Within DFT-PBEsol, MnHgCl2 (C2/m, no. 12) (under biaxial strain of +2.4% in the (010) plane) is found to have a highest phonon frequency at q = 0 for the cell used in the calculation of 258.4 1/cm, a maximum spin magnetic moment on a single atom of 4.401 Bohr magnetons, an energy difference ΔE with respect to the unstrained lattice of 2.134 meV per atom and an average in-plane stress (σ_xx + σ_yy)/2 (tensile > 0) of 0.525 GPa.
FeNi2Te4 (C2/m, no. 12) was studied in DFT-HSE06, where its theoretical band gap E_g equals 0.00 eV.
Within DFT-PBEsol, Cd3SSeTe (P3m1) is found to have a ΔE_f of -0.41 eV per atom.
BiSb3S4Te2 (Cm, no. 8) (+2% strain along [010], no Poisson relaxation) was studied in HSE06+D3(BJ), where its theoretical direct band gap equals 0.948 eV.
Within DFT-r2SCAN, Na4BeAs2 (R-3m, no. 166) is found to have a wavenumber of the lowest-lying optical phonon at the Brillouin zone centre (negative if imaginary) of 43.67 1/cm.
ordered Mg0.25Zn0.75O (Cmmm, no. 65) (-3.6% strain along [100], no Poisson relaxation) was studied in PET-MAD-S 1.6 (machine-learned potential), where its energy difference ΔE with respect to the unstrained lattice equals 12.95 meV per atom and its uniaxial stress σ (positive in tension) equals -12.39 GPa.
MoAu2 (C2/c, no. 15) was studied in DFT-HSE06 (remark: doubtful: it includes the strain energy of another functional's geometry), where its ΔE_f equals 0.44 eV per atom.
BaSn2 (Imma, no. 74) was studied in DFT-HSE06, where its wavenumber of the lowest-lying optical phonon at the Brillouin zone centre (negative if imaginary) equals 47.15 1/cm.